Calculated properties

When the (100) surface plane of CdMg2O3 (C2/m, #12) (6.6-Å-thick slab) is calculated with revPBE (remark: doubtful: it includes the strain energy of another functional's geometry), the surface energy per unit area is 0.4 J m⁻². When the (110) surface of B2 YAu (Pm-3m) (10.2 Å film) is calculated with PET-OMAD-S (machine-learned potential), the surface energy per unit area is 0.9 J m⁻². We ran rigid-ion Morse (force field) on the (100) surface plane of lakargiite (ZrCaO3) (5.8-Å-thick slab) and found that its surface energy per unit area is 2.0 J m⁻². When the (110) surface plane of NiPt2Co (Pmmm, #47) (6.4-Å-thick slab) is calculated with SevenNet-0 (machine-learned potential), the surface energy per unit area is 1.9 J m⁻². When the (100) surface of Si3CGe2 (Imm2) (7.3 Å film) is calculated with DFT (PBE), the surface energy per unit area is 1.0 J m⁻². When the (010) surface plane of AlIn2ScN4 (Cm, #8) (8.5-Å-thick slab) is calculated with r2SCAN+SOC (remark: doubtful: it includes the strain energy of another functional's geometry), the surface energy per unit area is 1.6 J m⁻². We ran DFT (PBE) on the (11-20) surface plane of Hg2PBr (R3m, #160) (4.3-Å-thick slab) and found that its surface energy per unit area is 0.0 J m⁻². When the (100) surface plane of NiPdSi2 (Pmn21, #31) (8.5-Å-thick slab) is calculated with DFT (PBEsol), the surface energy per unit area is 1.8 J m⁻². We ran DFT (PBE) on the (11-20) surface of NaCu4Sb2 (R-3m) (6.4 Å film) and found that its surface energy per unit area is 0.6 J m⁻². When the (101) surface plane of TlNi2Se2 (I4/mmm, #139) (11.0-Å-thick slab) is calculated with r2SCAN+rVV10 (remark: doubtful: it includes the strain energy of another functional's geometry), the surface energy per unit area is 0.6 J m⁻². We ran PET-OMat-S (machine-learned potential) on the (10-10) surface plane of hexagonal GaInO3 (5.8-Å-thick slab) and found that its surface energy per unit area is 0.8 J m⁻². We ran DFT-LDA on the (11-20) surface plane of YLaO3 (P-3m1, #164) (7.5-Å-thick slab) and found that its surface energy per unit area is 1.4 J m⁻². We ran PET-MAD-S 1.6 (machine-learned potential) on the (001) surface plane of Pt2Mo-type Ni2V (11.3-Å-thick slab) and found that its surface energy per unit area is 2.8 J m⁻². We ran DFT (PBEsol) on the (110) surface of ZrTiSi4 (F222) (8.6 Å film) (remark: doubtful: it includes the strain energy of another functional's geometry) and found that its surface energy per unit area is 2.2 J m⁻². In the lab, TiO2 (rutile, P42/mnm) shows a mean surface energy of 2.2 J/m² (calorimetry). We ran MACE-MPA-0 (machine-learned potential) on the (010) surface plane of columbite TiO2 (5.5-Å-thick slab) and found that its surface energy per unit area is 0.7 J m⁻². When the (10-10) surface plane of WTeO6 (R-3, #148) (5.9-Å-thick slab) is calculated with DFT (PBE) (remark: doubtful: it includes the strain energy of another functional's geometry), the surface energy per unit area is 0.5 J m⁻².